Zr2Pt2S2Te5Se (Cm) by rVV10 → mean atomic volume 26.1 Å^3/atom
TiNbAl2 (Pmn21) by AM05 (remark: doubtful: it includes the strain energy of another functional's geometry) → E_mix (ref. TiAl and NbAl, both Pnma) -5.083 meV atom⁻¹
In3SbSeS (Cmcm) by revTPSS → density of states N(E) averaged over approximately EF ± 0.4 eV 0.321 states/eV per atom
Li2BaCaSb2 (P-3m1) by PBE0 → theoretical lowest direct bandgap 2.018 eV
Ca3Mg3N4 (C2) by r2SCAN+D4 → mean atomic volume 15.0 Å^3/atom
InAlGaP2Sb (Cm) by HSE06 → theoretical bandgap energy 0.28 eV
Y3MoO6 (R-3) by GAM → magnetization M 0.30 μB per atom
In2Ga2AlP5 (I-4m2) by PET-OMAD-S (machine-learned potential) (remark: without LO-TO splitting) → highest optical phonon frequency at Γ 430 cm⁻¹
Ag2NbAsO6 (P-1) by PBEsol → compression modulus 63 GPa
Na4Se3S (P3m1) by PET-OMat-S (machine-learned potential) → transverse wave speed cT in a polycrystalline solid 1.972 km s⁻¹, elastic Debye temperature θD 223.3 K
HfNbPd (P4/nmm) by optB88-vdW → density of states N(E) averaged over approximately EF ± 0.2 eV 0.767 states/eV per atom
RbCsAu4P2 (I-4m2) by TM → mean atomic volume 31.3 Å^3/atom
PbMgSnS3 (Imm2) by mBEEF → me* 0.30 m0
BaCaSr4In2O2 (I4/mmm) by r2SCAN → formation enthalpy -1.45 eV atom⁻¹
CuIrSiS4 (Imma) by PET-OMat-S (machine-learned potential) → compression modulus 102 GPa
RuCu2Ag (F-43m) by r2SCAN → mean atomic volume 13.9 Å^3/atom